First-principles data

At the GGA-PBEsol level, tetragonal Ba2CuAuO4 in P4/mmm (-3% biaxial strain in the (100) plane) shows a wavenumber of the lowest-lying optical phonon at the Brillouin zone centre (negative if imaginary) of 37.29 cm-1.

At the PET-OMat-S (machine-learned potential) level, ScSbCo2O6 in R3 (remark: not the ground state) shows a wavenumber of the lowest-lying optical phonon at the Brillouin zone centre (negative if imaginary) of 135.4 cm-1.

According to HSE, Zr2PdAl3 in R-3m has a wavenumber of the lowest-lying optical phonon at the Brillouin zone centre (negative if imaginary) of 118.4 cm-1.

At the Stillinger-Weber (force field) level, ZnHg2S3 in Cc shows a wavenumber of the lowest-lying optical phonon at the Brillouin zone centre (negative if imaginary) of 58.09 cm-1.

At the HSE level, hcp Au in P63/mmc (+1% uniaxial strain along [11-20], other dimensions held) shows a wavenumber of the lowest-lying optical phonon at the Brillouin zone centre (negative if imaginary) of 45.63 cm-1.

At the r²SCAN level, tetragonal tetrapalladium sulfide in P-42_1c (+3.6% uniaxial strain along [100]) shows a wavenumber of the lowest-lying optical phonon at the Brillouin zone centre (negative if imaginary) of 54.43 cm-1.

According to LDA, CaSn2 in P-3m1 has a wavenumber of the lowest-lying optical phonon at the Brillouin zone centre (negative if imaginary) of 137.9 cm-1.

At the r²SCAN level, tetragonal La2FeAlO6 in I4/m (remark: not the ground state) shows a wavenumber of the lowest-lying optical phonon at the Brillouin zone centre (negative if imaginary) of -72.66 cm-1.

At the PET-OMAD-S (machine-learned potential) level, hexagonal Cu3Sn in P6_3/mmc shows a wavenumber of the lowest-lying optical phonon at the Brillouin zone centre (negative if imaginary) of 52.42 cm-1.

At the GGA-PBEsol level, orthorhombic Ca2MgPAs in Cmc2_1 (+2.4% biaxial strain in the (010) plane, other dimensions held) shows a wavenumber of the lowest-lying optical phonon at the Brillouin zone centre (negative if imaginary) of 91.88 cm-1, an ε_∞ (isotropic average) of 8.732 and a polarization-averaged long-wavelength refractive index of 2.955.

According to GGA-PBEsol, Mo2GeSi3 in P4/nmm has a wavenumber of the lowest-lying optical phonon at the Brillouin zone centre (negative if imaginary) of 162.5 cm-1, a phonon contribution to the basal-plane electrical resistivity at 300 K of 20.64 μΩ-cm, a phonon-limited electrical resistivity ρ_c at 300 K of 14.15 μΩ-cm, an electron-phonon coupling strength λ of 0.098 and an electron MFP at 300 K of 30.99 nm.

At the GGA-PBEsol level, orthorhombic VNbMo6 in Amm2 shows a wavenumber of the lowest-lying optical phonon at the Brillouin zone centre (negative if imaginary) of 178.5 cm-1, an electron-phonon coupling strength λ of 0.277 and an electron MFP at 300 K of 16.08 nm.

According to PET-OMAD-S (machine-learned potential), ScSi2TaO8 in I-4m2 has a wavenumber of the lowest-lying optical phonon at the Brillouin zone centre (negative if imaginary) of 141.6 cm-1, an isotropic average of the lattice thermal conductivity tensor at 300 K of 14.46 W/mK, a κ_ph(300 K) perpendicular to the c axis of 13.00 W/mK, a lattice thermal conductivity parallel to c (300 K) of 17.39 W/mK and a lattice thermal conductivity (κ_xx + κ_yy + κ_zz)/3 at 300 K with one isotope per element of 14.49 W/mK.

At the GGA-PBEsol level, orthorhombic Mg3CdS4 in Cmmm shows a wavenumber of the lowest-lying optical phonon at the Brillouin zone centre (negative if imaginary) of 84.42 cm-1, an isotropic average of the lattice thermal conductivity tensor at 300 K of 4.925 W/mK and a lattice thermal conductivity (κ_xx + κ_yy + κ_zz)/3 at 300 K with one isotope per element of 4.980 W/mK.

At the HISS level, cubic FeIr7 in Fm-3m (at 10 GPa) (remark: not the ground state) shows a wavenumber of the lowest-lying optical phonon at the Brillouin zone centre (negative if imaginary) of 110.1 cm-1.

According to r2SCAN+D3(BJ), monoclinic ZrTiSe4 in P2/m has a wavenumber of the lowest-lying optical phonon at the Brillouin zone centre (negative if imaginary) of -31.00 cm-1.